Au4 Cu4 In1 (space group I4/m, tetragonal), (100) surface plane, 8.0 Å thick film by PBEsol => specific surface energy 1.1 J/m2
Cu1 Hf4 Rh1 (space group P4/mmm, tetragonal), (101) surface plane, 12.2 Å thick film by PBEsol => specific surface energy 2.3 J/m2
Ag3 Al3 Co1 (space group R3m, rhombohedral), (112̄0) surface plane, 5.7 Å thick film by MACE-MPA-0 (machine-learned potential) => specific surface energy 0.9 J/m2
Mo10 Ta1 (space group C2/m, monoclinic), (100) surface plane, 11.2 Å thick film by r²SCAN => specific surface energy 3.5 J/m2
NiSn3 (space group P63/m), (0001) surface, 4.0 Å film by HSE06 (remark: doubtful: it includes the strain energy of another functional's geometry) => specific surface energy 0.6 J/m2
Au2 P1 Sr1 (space group I4̄m2, tetragonal), (100) surface plane, 8.7 Å thick film by SevenNet-0 (machine-learned potential) => specific surface energy 0.5 J/m2
Ir1 Ru1 (space group I4₁/amd, tetragonal), (110) surface plane, 9.4 Å thick film by r²SCAN => specific surface energy 3.2 J/m2
Ge1 S1 Sc2 (space group R3̄m, rhombohedral), (101̄0) surface plane, 5.4 Å thick film by PET-OMat-S (machine-learned potential) => specific surface energy 1.4 J/m2
Ag1 S3 Sc1 Sn1 (space group Cmcm, orthorhombic), (010) surface plane, 6.8 Å thick film by PBEsol => specific surface energy 0.2 J/m2
Fr1 Te2 V1 (space group C2/c, monoclinic), (001) surface plane, 8.5 Å thick film by PBEsol => specific surface energy 0.4 J/m2
Ir1 Pd1 Sr4 (space group C2/c, monoclinic), (001) surface plane, 6.4 Å thick film by PBEsol => specific surface energy 0.4 J/m2
Ir1 Ti1 Zn2 (space group F4̄3m, cubic), (110) surface plane, 8.6 Å thick film by PET-MAD-S 1.6 (machine-learned potential) (remark: doubtful: the cells may differ in a second way, such as a distortion that only some of them made, so their differences needn't come from the stated change) => specific surface energy 1.7 J/m2
AgSn (space group I4/m), (110) surface, 15.0 Å film by PBEsol => specific surface energy 0.5 J/m2
Au3InSbBi (space group P21/m), (010) surface, 6.1 Å film by AM05 (remark: doubtful: it includes the strain energy of another functional's geometry) => specific surface energy 0.8 J/m2
Ga2 Ge1 Rh2 (space group P3̄m1, trigonal), (101̄0) surface plane, 14.3 Å thick film by HSE06 (remark: doubtful: it includes the strain energy of another functional's geometry) => specific surface energy 1.5 J/m2
Ir1 Ni2 Zn3 Zr3 (space group P6̄2m, hexagonal), (101̄0) surface plane, 12.2 Å thick film by PBEsol => specific surface energy 2.2 J/m2
Al3 In1 Sb4 (space group Cm, monoclinic), (010) surface plane, 6.6 Å thick film by r²SCAN => specific surface energy 0.6 J/m2
cesium hexachlorostannate(IV) (space group P3̄m1, trigonal), (101̄0) surface plane, 6.2 Å thick film by r2SCAN+SOC => specific surface energy 0.1 J/m2
Cl6 In1 Mg1 V1 (space group P312, trigonal), (112̄0) surface plane, 6.3 Å thick film by optB88-vdW (remark: doubtful: it includes the strain energy of another functional's geometry) => specific surface energy 0.3 J/m2
Fe1 Nb5 (space group Cmmm, orthorhombic), (100) surface plane, 9.1 Å thick film by r²SCAN (remark: doubtful: it includes the strain energy of another functional's geometry) => specific surface energy 2.2 J/m2
C3 Hf2 N1 Ti2 (space group R3̄m, rhombohedral), (112̄0) surface plane, 6.3 Å thick film by PBEsol => specific surface energy 3.4 J/m2
zirconium oxide (space group C2/m, monoclinic), (010) surface plane, 11.8 Å thick film by vdW-DF3-opt1 (remark: doubtful: it includes the strain energy of another functional's geometry) => specific surface energy 1.5 J/m2; vs lab value: ZrO2 (amorphous): mean surface energy = 0.7 J/m² (surface enthalpy, derived from calorimetric data)
Al8 Co1 Cu2 (space group C2/m, monoclinic), (001) surface plane, 9.9 Å thick film by HSEsol (remark: doubtful: it includes the strain energy of another functional's geometry) => specific surface energy 1.2 J/m2
InGaAsSb (space group P4mm), (110) surface, 10.8 Å film by MACE-MPA-0 (machine-learned potential) => specific surface energy 0.1 J/m2